Calculated properties

Ga$_3$AlP$_4$ in P-43m, Y-for-Ga substitution (Y$_{\mathrm{Ga}}$), chemically ordered alloy | r2SCAN meta-GGA | distance from the Y atom to its nearest neighbour, P (charge 0) 2.65 Å | displacement of the Y atom from the lattice site (charge 0) 0.05 Å